Computed values

Task: estimate the DFT (PBEsol) result for C diffusion along the Σ3(111)[1-10] symmetric tilt GB in fcc Rh (remark: the same calculation in r2SCAN missed its lab check).
Answer: interstitial C Em ∥ [1-10] 1.58 eV and interstitial C Em ∥ [11-2] 1.58 eV

Task: estimate the DFT (PBEsol) result for C diffusion in bulk hcp Ru (remark: the same calculation in r2SCAN missed its lab check).
Answer: migration barrier of the interstitial C 1.58 eV

Q: What does DFT (r2SCAN) give for intergranular diffusion of carbon along the Σ5(310)[001] symmetrical tilt boundary of bcc molybdenum (remark: this method missed its lab check)?
A: The interstitial C Em ∥ [001] is 1.70 eV and the interstitial C Em ∥ [1-30] is 1.70 eV.